Computed values

- NiSbO<sub>4</sub> (I4<sub>1</sub>md, no. 109): MACE-MPA-0 (machine-learned potential) bulk modulus 148 GPa
- Mg3HgSe2Te2 (Amm2): GGA-PBEsol average volume per atom 30.1 A^3/atom
- ordered AuAl<sub>0.25</sub>Ga<sub>0.75</sub>O<sub>2</sub> (P1, no. 1): LDA+U (remark: doubtful: the gap is so narrow that the bands may be crossed or inverted) calculated energy band gap 0.14 eV
- KNbO<sub>3</sub> (P4mm, no. 99): GGA-PBEsol (remark: doubtful) reciprocal of the direction-averaged inverse hole effective mass 1.469 m₀
- Ag2CdGeS3Se (Cm): HSE calculated lowest direct bandgap 1.414 eV
- ZrSn<sub>2</sub>SSe<sub>5</sub> (P3m1, no. 156): GW (G0W0@PBE) calculated energy band gap 1.23 eV
- CoCu<sub>3</sub>Al<sub>3</sub> (R3m, no. 160): HISS (remark: doubtful) average volume per atom 13.3 A^3/atom
- SnS<sub>2</sub> (Fd-3m, no. 227), P = 1 GPa: r²SCAN effective mass of electrons 0.41 m₀